According to r2SCAN meta-GGA, the CuGaAl (1 0 0) surface in No. 129 (10.2 Å thick film) has a mean nearest-neighbour (NN) spacing of 2.472 Å, a geometric slab thickness excluding atomic radii of 8.227 Å and a separation of the closest pair of atoms of 2.463 Å.